DFT results

slab model of the monoclinic ZrO2 (-111) surface (P21/c, free-standing, 6 cation layers), (2×1) slab cell, clean, 2 Y-for-Zr substitution and 1 V_O per 89 Å² surface unit cell, dopants in the surface cation plane by r²SCAN+rVV10 (remark: not checked against measurements) → E_sol vs. Y2O3 (bixbyite, consumed) and ZrO2 (monoclinic, released) -0.375 eV per Y, ΔE_vac(doped) − ΔE_vac(undoped) with ΔE_vac taken as dopant-side face minus far face -0.49 eV
freestanding (0001)-oriented film of wurtzite GaN (P63mc, 7 cation layers thick), 2×2 supercell, 3 × (OH⁻ on the +P face, H⁺ on the −P face), 1 Y_Ga per 35 Å² cell in the outermost +P cation layer by r²SCAN+rVV10 (remark: not checked against measurements) → solution energy (taking up rock-salt YN and giving off wurtzite GaN) -1.553 eV per Y
freestanding Hf0.5Zr0.5O2 membrane with (001) faces and 6 cation layers, derived from the antipolar orthorhombic Pbca polymorph, orientation referred to a 10.0 × 5.2 × 5.1 Å cell, alternate Hf and Zr planes, clean slab, 2 Y replacing Hf and 1 O vacancy per 53 Å² lateral cell, dopants in the second cation plane by r²SCAN+rVV10 (remark: not checked against measurements; includes a lasting rearrangement of the host) → E_sol vs. Y2O3 (bixbyite, consumed) and HfO2 (monoclinic, released) -0.186 eV per Y, ΔE_vac(doped) − ΔE_vac(undoped) with ΔE_vac taken as dopant-side face minus far face 1.11 eV